{"compound": "amorphous Ga-Zn-O with Ga:Zn = 5:1", "system": "O atom (bonded to 3 Ga; 3.15 Å from the defect) at an O vacancy holding one H (charge +1; as H on metal; the missing O was bonded to 2 Ga and 1 Zn; nearest metals Ga at 2.0 Å, Ga at 2.0 Å, Zn at 2.6 Å, Ga at 3.1 Å and Ga at 3.3 Å)", "method": "LAK on r2SCAN geometries", "remark": "such values missed their lab check; a learned potential made the glass", "¹⁷O C_Q [MHz]": 3.97}
{"compound": "clean MgO(100)", "system": "C atom (bonded to H, O and 2 C) of intact adsorbed iPrOH, surface concentration Γ = 0.71 nm⁻²", "method": "PBEsol ΔSCF on r2SCAN+rVV10 geometries", "remark": "not checked against measurements", "ΔE_B(C 1s) relative to C(H, O, 2 C) in gaseous iPrOH [eV]": -1.01}
{"compound": "ZrN", "space_group": "Fm-3m, No. 225", "system": "cleavage along the (111) plane, split across an interplanar gap of 1.32 Å, exposing nitrogen on one face and zirconium on the opposite face", "method": "RPBE on rescaled r2SCAN geometries", "remark": "not checked against measurements", "relaxed W_sep (1×1 cell, total for the two surfaces) [J/m2]": 4.92, "unrelaxed work of separation (both surfaces combined) [J/m2]": 8.21, "ideal cleavage strength (rigid separation, estimated at the opening where the r2SCAN stress peaks) [GPa]": 48.4}
{"compound": "layered hexagonal (held flat) GaN with Be on 4.17% of the cation sites and Ti on 4.17% of the cation sites", "system": "stress-free, one quasi-random Ga44Be2Ti2N48 cell", "method": "r2SCAN+rVV10", "remark": "not checked against measurements", "energy difference from the wurtzite phase, E − E_wurtzite [meV per formula unit]": 435.3}
{"compound": "InSb (F-43m) with Sn on 3.12% of the Sb sites (4.5×10²⁰ cm⁻³)", "system": "periodic array of neutral dopants, at the undoped r2SCAN+rVV10 lattice, no spin-orbit coupling", "method": "HSE06 on r2SCAN geometries", "remark": "not checked against measurements", "free-hole density normalized to the dopant density (p/N_dop)": 1, "computed intrinsic band gap of the host material [eV]": 0.317}
{"compound": "In–O bond cleavage in the indium silicate cluster model In(OH)2(H2O)–OSi(OH)3 by HF with H3O⁺ in aqueous solution", "system": "explicit solvation by 3 extra waters, 1 molar etchant in preassociated form, bond from metal to entering group formed first", "method": "PBE0-D3(BJ)/SMD//B3LYP-D4", "remark": "this method missed its lab check; includes the metal's uptake of water; the metal may hold too few waters; forms with a further bridge, which can be much lower, were left out", "Gibbs free energy of association of the separated reactants into the reactant complex at 25 °C [kJ/mol]": -86.1, "free energy of the In–F bond-forming transition state TS1 relative to the isolated reactants at 25 °C [kJ/mol]": -56.9, "ΔG of the first intermediate (bond unbroken, new non-aqua ligand on the metal) vs. separated reactants at 25 °C [kJ/mol]": -93.7, "ΔG(TS2, 2 H transfers) vs. separated reactants at 25 °C [kJ/mol]": -74.3, "Gibbs free energy of the second intermediate (bond intact, new non-water ligand on the metal) relative to the separated reactants at 25 °C [kJ/mol]": -74.9, "Gibbs energy ΔG of the In–O bond-breaking transition state TS3 at 25 °C referenced to infinitely separated reactants [kJ/mol]": -46.5}
{"compound": "tetragonal (P42/nmc) ZrO2 with Gd on 12.5% of the cation sites and compensating vacancies on 3.12% of the O sites", "system": "clamped to the polar phase's (111) plane at 0% biaxial strain, in its own lowest orientation, one quasi-random Zr28Gd4O62 cell", "method": "HSE06 on r2SCAN+rVV10 geometries", "remark": "not checked against measurements; a more distorted form of the stress-free polar phase is lower; the tetragonal cell is distorted, and is tetragonal only on average; 4f levels left out", "energy of the highest filled state with respect to the polar Pca2_1 film's, with the anions as the alignment reference [eV]": -0.06, "conduction-band offset relative to the polar Pca21 film (anion-aligned) [eV]": 0.42}
{"compound": "Ni2Si", "space_group": "Pnma, No. 62", "system": "Ru hopping between interstitial positions, cell setting with b < a < c", "method": "PBEsol on r2SCAN geometries", "remark": "not checked against measurements", "migration energy along [010] [eV]": 1.93, "dissolution energy of Ru at the rate-limiting saddle point (reference: bulk ruthenium) [eV]": 5.18}
{"compound": "OH-terminated α-cristobalite SiO2(101) with 4.9 single Si-OH groups per nm²", "system": "band of the antisymmetric deformation of CH3 bonded to Si (6 modes per cell) at the reacting site before the step O-SiMe3* + Al2Me6 → O-Al2Me5* + SiMe4 (earlier: SiMe3(NMe2) binds at O-H and loses NMe2 as HNMe2), in-plane cell area of 1.6 nm²", "method": "rev-vdW-DF2", "remark": "not checked against measurements", "infrared band strength per cell for out-of-plane polarisation [km/mol]": 11}
{"compound": "Hf", "space_group": "P63/mmc, No. 194", "system": "Mn_Hf at the (0001) I2 stacking fault", "method": "PBEsol on r2SCAN geometries", "remark": "not checked against measurements", "segregation energy at the site closest to the fault plane (negative = bound) [eV]": -0.052, "segregation energy at the lowest-energy site near the fault (negative = bound) [eV]": -0.108}
{"compound": "InAlP2 (P-4m2) with Te on 6.25% of the P sites (1.4×10²¹ cm⁻³)", "system": "ordered alloy, periodic array of neutral dopants, at the undoped r2SCAN lattice, no spin-orbit coupling", "method": "LAK on r2SCAN geometries", "remark": "the same calculation in HSE06 missed its lab check", "free-carrier optical mass for light polarised along c (rigid-band host, equal electron concentration) [m_0]": 0.409, "optical effective mass for E ⊥ c (pure host, rigid bands, equal electron count) [m_0]": 0.542}
{"compound": "clean monoclinic HfO2(-111) surface", "system": "one impact of a neutral 50 eV Ar atom, incidence angle 30° to the normal, impact parameters 0.55 Å (Hf, 1.2 Å below the top) and 1.68 Å (O, 0.6 Å below the top), 0 K", "method": "r2SCAN molecular dynamics", "remark": "one trajectory, not a mean", "total kinetic energy of the atoms remaining at the end of the 323 fs trajectory [eV]": 7.39, "change in potential energy ΔU at the end of the trajectory, t = 323 fs [eV]": 12.60, "cumulative energy removed by heat-bath damping at the end of the run (t = 323 fs) [eV]": 6.75}
{"compound": "aqueous cleavage of the Si-O bond of Si(OH)3-OGe(OH)3 (a cluster model of SiGe's oxide) by F⁻ with NH4⁺", "system": "3 additional explicit water molecules, 1 M preassociated etchant, associative pathway", "method": "LC-ωPBE-D3(BJ)/SMD//B3LYP-D4", "remark": "this method missed its lab check", "Gibbs free energy of association of the separated reactants into the reactant complex at 25 °C [kJ/mol]": 5.0, "free energy of the Si–F bond-forming transition state TS1 relative to the isolated reactants at 25 °C [kJ/mol]": 38.7, "Gibbs free energy change for forming the intermediate adduct from the separated reactants at 25 °C [kJ/mol]": 12.4, "Gibbs free energy of TS2 (Si–O bond cleavage) relative to the separated reactants at 25 °C [kJ/mol]": 48.3, "ΔG of the product complex vs. separated reactants (25 °C) [kJ/mol]": 19.8}
{"compound": "alpha-Ga2O3", "system": "Ni_Ga, q = -1, S = 2/2, without phonon–carrier scattering, orientational average", "method": "PBEsol (partly with r2SCAN force constants) + T-matrix and Boltzmann transport", "remark": "the same calculation in r2SCAN missed its lab check on dopants that give free carriers; the defect's scattering is probably a little low; leaves out scattering by the defect's spin or reorientation", "κ_L at 300 K with 1 × 10¹⁷ defects/cm³ [W m-1 K-1]": 15.3, "lattice thermal conductivity κ_L (300 K, 1e18 defects/cm³) [W m-1 K-1]": 15.2, "lattice thermal conductivity κ_l (300 K, 1e19 defects/cm³) [W m-1 K-1]": 15.2, "κ_ph (T = 300 K, N_def = 1 × 10²⁰ cm⁻³) [W m-1 K-1]": 15.0, "phonon heat conductivity for 1 × 10²¹ defects per cubic centimeter at 300 K [W m-1 K-1]": 13.1}
{"compound": "Si", "system": "C_Si-Te_Si complex, charge +1, spin 1/2, about C3v symmetry, nucleus: C with 3 Si at 1.92 Å, part of the defect and with the most spin", "method": "HSE", "remark": "sensitive to the k-mesh; rough, as it's sensitive to the k-mesh", "¹³C Fermi contact term a [MHz]": 85.5, "b(¹³C) (where A∥ = a + 2b) [MHz]": 53.9}
{"compound": "GaP", "space_group": "F-43m, No. 216", "system": "Cu_i at the Ga core of the Lomer edge dislocation, Burgers vector 1/2⟨110⟩, line along ⟨110⟩, glide plane (001), core structure: 5/7 ring, one defect per 15.4 Å of line", "method": "dielectric-dependent r2SCAN hybrid on r2SCAN geometries", "remark": "the same calculation in r2SCAN missed its lab check in Si; may be much too strong, as the cell's other dislocations add to the shear; includes the potential of a charged line, which depends on the cell; the crystal between the cell's cores is strongly sheared", "defect–dislocation binding energy for q = +1, positive for attraction [eV]": 1.06}
{"compound": "gaseous SiF3Br", "system": "name: bromotrifluorosilane", "method": "binary-encounter-Bethe (BEB) theory on G0W0 levels//ωB97X-D3(BJ)", "remark": "not checked against measurements", "peak position of the electron-impact ionization cross section [eV]": 92}
{"compound": "reaction Ir(acac)(CO)2* → Ir(CO)2* + acac* on Ir(211) precovered with 1.6 acac per nm²", "system": "1.82 nm² cell, acac: acetylacetonate", "method": "RPBE//rev-vdW-DF2", "remark": "the layer rearranges into a higher form than its reference, and a lower one may exist; the layer has a lower arrangement that the search missed; the barrier may be too high, as the path starts above the reactants' lowest state; the search may have missed a lower arrangement of the layer", "reaction barrier measured from the adsorbed reactant [eV]": 0.61}
{"compound": "antipolar o-Hf0.25Zr0.75O2 (Pbca) with 6.25% Ga cation substitution compensated by 1.56% vacancies on the O sublattice", "system": "zero stress, one Zr23Hf7Ga2O63 special quasirandom structure (SQS)", "method": "r2SCAN+rVV10", "Bader charge of Ga (average) [e]": 2.00, "Bader charge of Zr (average) [e]": 2.69, "Bader charge of Hf (average) [e]": 2.73, "Bader charge of O (average) [e]": -1.35}
{"compound": "near-interfacial O atom occupying one C site in a stack of SiO2 on the polar planes of 4H-SiC", "system": "SiO2 on C-face 4H-SiC(000-1), interface 2, 3.6 Å deep in the 4H-SiC, site with 4 Si neighbours", "method": "HSE", "remark": "one site in one model; a metastable level; this method missed its lab check", "ε(+1/0) − E_VBM, a-SiO2 [eV]": 3.76, "conduction band minimum of amorphous SiO2 minus the (+1/0) charge transition level [eV]": 3.71}
{"compound": "Nb4N3", "space_group": "I4/mmm", "system": "dissolved Sn, rich limits set by the pure elements or spontaneous vacancies, ignoring other compounds", "method": "PBEsol on r2SCAN geometries", "remark": "not checked against measurements", "equilibrium interstitial diffusion activation energy Q in the Nb-rich limit, measured from its lowest-energy site [eV]": 5.97, "equilibrium interstitial diffusion activation energy Q in the N-rich limit, measured from its lowest-energy site [eV]": 8.01}
{"compound": "4H-SiC", "space_group": "P63mc", "system": "Mg on Si's site next to interstitial C, 4H polytype, charge -2, on the Si site with 4 C at 1.88 to 1.89 Å and the C site with 4 Si at 1.88 to 1.90 Å, atom: Mg with 5 C at 2.06 to 2.18 Å, part of the defect", "method": "r2SCAN ΔSCF", "remark": "such values missed their lab check, which had only other elements; the frozen core may make Mg's shifts 10 to 20% too large", "Mg 2p binding energy minus that of magnesium substituting for silicon in charge state -2 [eV]": 0.48, "initial-state contribution to the Mg 2p core-level shift relative to substitutional Mg on the Si site in charge state -2 [eV]": 0.48, "final-state screening term in ΔE_B(Mg 2p) relative to Mg_Si(q = -2) [eV]": 0.00}
{"compound": "monoclinic ZrO2", "space_group": "P21/c", "system": "Rh on Zr's site, charge 0, spin 1/2, about C1 symmetry, nucleus: Rh with 6 O at 1.90 to 2.21 Å, part of the defect and with the most spin", "method": "r2SCAN on HSE06 geometries", "remark": "transition-metal guests' couplings missed their lab check; the orbital term is left out, and may be large", "¹⁰³Rh isotropic hyperfine coupling constant A_iso [MHz]": 44.0, "anisotropic ¹⁰³Rh hyperfine constant b (A∥ = a + 2b) [MHz]": 20.8}
{"compound": "Al3Sc", "space_group": "Pm-3m, No. 221", "system": "L12 structure, shear along [11-2] on (111) at a constant pressure of 8 GPa, other stresses relaxed, stress and strain taken relative to the hydrostatic state", "method": "r²SCAN", "shortest interatomic distance d(Al–Al) at the highest stress for pairs that were neighbours before straining [Å]": 2.78, "length of the longest original Al–Al bond at the stress maximum [Å]": 3.14, "smallest aluminum–scandium separation at maximum stress between atoms that were neighbours at zero strain [Å]": 2.78, "d_max(Al–Sc) at peak stress over pairs that are neighbors at zero strain [Å]": 3.14}
{"compound": "β-Si3N4(0001) surface with 6.0 NH2 groups and 6.0 NH groups per nm²", "system": "etch step (*N)SiF3 + HCl(g) + NH3(g) → *NH + NH3(g) + SiClF3(g) (HCl breaking the last Si-N back bond, with NH3 as the proton's relay; once the site has reacted with 2 HF), simulation cell of 1.50 nm²", "method": "RPBE//r2SCAN+rVV10", "remark": "not checked against measurements; a proton is already shared or passed in the adsorbed state", "co-adsorption energy of the two reactant molecules (negative if bound) [eV]": -0.71}
{"compound": "pristine molybdenum (110) substrate", "system": "Cl atom (bonded to Si) of intact adsorbed SiH3Cl, surface concentration Γ = 0.89 nm⁻²", "method": "RPBE ΔSCF on r2SCAN+rVV10 geometries", "remark": "its lab check passed, but had no case like this; at best metastable, as a reacted form is lower", "BE(Cl 2p3/2) relative to the Fermi edge with single-line experimental calibration [eV]": 199.36}
{"compound": "Ta diffusion along the (21-31) twin boundary in hcp Ru", "method": "GGA-PBEsol", "remark": "the same calculation in r2SCAN missed its lab check", "energy of Ta in the substitutional position above its ground-state configuration there [eV]": 0.00, "energy of the Ta–vacancy complex on Ru sites above the most stable Ta configuration there [eV]": 1.06, "relative energy of the Ta interstitial or interstitialcy, referenced to the most stable Ta state there [eV]": 1.55}
{"compound": "amorphous TiSi2O6", "system": "one Ar atom, at one cell's lowest site, centred 3.26 Å from the nearest atom of the undisturbed glass, closest contact Ar to O 3.33 Å", "method": "r2SCAN+rVV10", "remark": "not checked against measurements; a learned potential made the glass; bonds of the glass change", "solution energy (relative to the free gas, negative if bound) [eV]": -0.28, "ZPE correction to the solution energy [eV]": 0.01}
{"compound": "amorphous In-Zn oxide (In:Zn = 1:2)", "system": "O atom (bonded to 1 In and 2 Zn; 3.76 Å from the defect) at an O vacancy (charge 0; the missing O was bonded to 5 Zn; nearest metals Zn at 1.7 Å, Zn at 1.8 Å, Zn at 2.0 Å, Zn at 2.1 Å and Zn at 2.5 Å)", "method": "r²SCAN", "remark": "not checked against measurements; a learned potential made the glass; it may ionize in a larger cell; with the core hole its sign may differ", "initial-state contribution to the O 1s binding energy shift from the average over O atoms in the defect-free film [eV]": -0.40, "initial-state O 1s core-level binding energy shift relative to the same atom in the defect-free structure [eV]": 0.13}
{"compound": "amorphous multicomponent oxide with In, Ga and Zn cations in a mole ratio of 3:2:1", "system": "In atom (with a share of the trapped electrons; neighbours O at 2.15, 2.21 and 2.22 Å; nearest metal Ga at 2.69 Å; 3.52 Å from the defect) at interstitial H (charge -1; as a hydroxyl; nearest metals Ga at 2.6 Å, Ga at 2.6 Å, In at 2.6 Å, Ga at 2.6 Å and In at 2.7 Å)", "method": "LAK ΔSCF on r2SCAN geometries", "remark": "not checked against measurements; a learned potential made the glass; it may ionize in a larger cell; metals trap two of the electrons, and in HSE06 such forms are almost never as stable as charge +1; without the cell's charged background, about 0.2 eV higher per unit of positive charge", "In 3d BE shift vs. mean In BE of the defect-free film [eV]": -0.33}
{"compound": "amorphous In-Ga oxide (In:Ga = 1:2)", "system": "O atom (bonded to 2 In and 2 Ga; 3.86 Å from the defect) at interstitial H (charge +1; as a hydroxyl; nearest metals Ga at 2.2 Å, Ga at 2.4 Å, Ga at 2.7 Å, Ga at 2.7 Å and Ga at 2.8 Å)", "method": "HSE06 on r2SCAN geometries", "remark": "such values missed their lab check; a learned potential made the glass; includes a lasting rearrangement of the glass", "¹⁷O C_Q [MHz]": -2.76}
{"compound": "silicon-rich hydrogenated amorphous silicon nitride (SiN:H) with 13% H (modelled as Si52N56H16)", "system": "reaction Si-H + H2 → Si-H + H2 of one molecule with one Si-H bond, at one 1.48 Å bond picked for a low product, with the attacked Si bonded to 2 H and 2 N, and the leaving H to 1 Si", "method": "r2SCAN+rVV10", "remark": "this method missed its lab check on reaction energies; the glass is a bond-switching model; an exchange, so it measures only a rearrangement of the glass", "ΔE_rxn (vs. free molecule + empty glass, by-product removed to the gas phase, negative = favourable) [eV]": 0.00}